formula & space group & method & result \\
\hline
Li2NiO2 & P-3m1 & HSE & calculated band gap E$_g$ 5.18 eV \\
CaLaPt$_{10}$ & Pmmm, #47 & r²SCAN & real part of the relative permittivity at 633 nm -9.6; ε$_2$ at 633 nm 24 \\
Sc$_2$TiPt$_2$In$_3$ & Amm2, #38 & r²SCAN & elastic stiffness C44 50.6 GPa; elastic stiffness C55 60.6 GPa; elastic stiffness C66 62.7 GPa \\
TlCrHfSe$_4$ & P2/m, #10 & r2SCAN+rVV10 & occupation n_4p per Se atom 4.6; band center ε_4p − E$_{VBM}$ of occupied Se states -2.75 eV \\